{"compound": "Ta2Nb2FePt", "space_group": "Cmmm, orthorhombic", "system": "superlattice with a 2 + 2 repeat", "method": "HSE06", "cell volume per atom [Å^3/atom]": 16.5}
{"compound": "Rb2Al2BiAsH2", "space_group": "Pm, monoclinic", "system": "superlattice with a 1 + 1 repeat", "method": "HSE06", "enthalpy of formation [eV/atom]": -0.41}